Computed values

| crystal | symmetry | theory | energy of formation [eV/atom] | measured |
|---|---|---|---|---|
| Er₆MnBi₂ | P6̄2m | r2SCAN+rVV10 | -0.56 | - |
| Tb₃InS₆ | Pnnm | r2SCAN meta-GGA | -2.00 | - |
| RbFeH₄ | C2/m | r2SCAN meta-GGA | -0.03 | - |
| Co₃SnN | Fd3̄m | r2SCAN meta-GGA | 0.04 | - |
| Ca₄Ni₂RhC₅ | C2/m | r2SCAN meta-GGA | -0.28 | - |
| Ho4RhIn | F-43m | r2SCAN meta-GGA | -0.65 | - |
| BiMnSe₃ | P2₁/m | r2SCAN+rVV10 | -0.55 | - |
| Nb₂S₂ICl | Imm2 | r2SCAN meta-GGA | -1.23 | - |
| BiAsO₃ | P2₁/c | r2SCAN+rVV10 | -1.40 | - |
| ScIr₇ | Fm3̄m | r2SCAN meta-GGA | -0.39 | - |
| LaPdSi | P2₁/c | r2SCAN meta-GGA | -0.99 | - |
| Mg₄NiAg₂ | R3̄m | r2SCAN meta-GGA | -0.09 | - |
| Mn2AuGa | P4/mmm | r2SCAN meta-GGA | -0.27 | - |
| CsLi₂Br₂Cl | Cmcm | r2SCAN+rVV10 | -1.95 | - |
| K₆P₆O₁₈·3H₂O | P2₁/m | r2SCAN meta-GGA | -2.12 | K2H2P2O7 (phase not stated): formation enthalpy = -2815.8 kJ/mol (298 K) |
| MgVSn₄ | I4/mcm | r2SCAN meta-GGA | -0.02 | - |
| C20H10F10 | P-1 | r2SCAN+rVV10 | -0.52 | - |
| KSr₂ScCl₈ | P2/m | r2SCAN+rVV10 | -2.63 | - |
| KLiZnCl₄ | P2₁/m | r2SCAN+rVV10 | -1.86 | - |
| Zr₂MnGa | P4/mmm | r2SCAN meta-GGA | -0.31 | - |
| YZn₃Sb₃ | P6₃/mmc | r2SCAN+rVV10 | -0.39 | - |
| LaSnSb₂ | P4/nmm | r2SCAN+rVV10 | -0.67 | - |
| YbPtZn | Pnma | r2SCAN meta-GGA | -0.98 | - |
| La₂CrSbO₇ | Imma | r2SCAN+U | -2.88 | - |
| Sr4Ir2Zn3 | C2/m | r2SCAN meta-GGA | -0.29 | - |
| Sc₈Te | P6̄2m | r2SCAN meta-GGA | -0.30 | - |
| Ba₆PtAg₂ | P2₁/c | r2SCAN meta-GGA | -0.36 | - |
| Ba6Te3Se2S | C2/m | r2SCAN+rVV10 | -2.24 | - |
| VAu6In | P4/mmm | r2SCAN meta-GGA | -0.07 | - |
| Fe₅Co₄Ge | C2/m | r2SCAN meta-GGA | -0.18 | - |
| Tl₂FeCl₄ | P2₁ | r2SCAN+U+rVV10 | -1.16 | - |
| ZrRh₂Al₅ | I4/mmm | r2SCAN meta-GGA | -0.83 | - |